Task: estimate the DFT (PBEsol) result for La2Rh (Pnnm).
Answer: mean atomic volume 31.3 Å3/atom